According to r²SCAN+rVV10, Sc2O2S (21-30) (space group P63/mmc, #194) has a surface energy of 1.35 J/m².
At the DFT (r2SCAN) level, half-Heusler LiMgP (311) (space group F-43m, #216) (remark: perhaps lowered by a distortion) shows a surface energy of 0.08 J/m².
At the DFT (r2SCAN) level, the (101) surface of Sr2ZnMoO6 (space group I4/m) shows a surface energy of 1.02 J/m².
At the DFT (r2SCAN) level, Sr3Au8 (110) (space group Immm, #71) (remark: perhaps lowered by a distortion) shows a surface energy of 0.66 J/m².
According to DFT (r2SCAN), orthorhombic perovskite SrNbO3 (010) has a surface energy of 1.31 J/m².
According to DFT (r2SCAN), Ag6Ga5 (601) (space group Cm, #8) has a surface energy of 0.57 J/m².
According to DFT (PBEsol), MnCoSi2 (120) (space group P21, #4) (NSP calculation) has a surface energy of 2.57 J/m².
According to DFT (r2SCAN), BaGdCuTe3 (011) (space group Cmcm, #63) has a surface energy of 0.37 J/m².